We ran r²SCAN on r²SCAN+rVV10 geometries on a free-standing (001) slab of tetragonal (P42/nmc) Hf0.5Zr0.5O2 with 6 cation layers (indexed on a 3.6 × 3.6 × 5.2 Å cell, Hf and Zr in alternate planes, with 1 × (O replaced by 2 Cl) on each face per 26 Å² cell) (remark: not checked against measurements) and found that its energy of the crystal that it was cut from relative to the bulk monoclinic (P21/c) phase is 113.7 meV per cation.
When a free-standing (001) slab of polar orthorhombic (Pca21) ZrO2 with 2 cation layers (polar axis c, 1×2 cell, with 1 × (O²⁻ added on the positive face and O²⁻ taken off on the negative face) per 53 Å² cell, faces named by its polarization as cut) is calculated with one-shot HSE06 on r²SCAN+rVV10 orbitals and geometries (remark: not checked against measurements), the energy of the crystal that it was cut from relative to the bulk monoclinic (P21/c) phase is 62.4 meV per cation.
We ran r²SCAN+rVV10 on a free-standing (001) slab of polar orthorhombic (Pca21) HfO2 with 6 cation layers (polar axis c, with 1 × (3 O replaced by 2 N) on each face per 26 Å² cell, faces named by its polarization as cut) (remark: not checked against measurements) and found that its energy of the crystal that it was cut from relative to the bulk monoclinic (P21/c) phase is 44.8 meV per cation.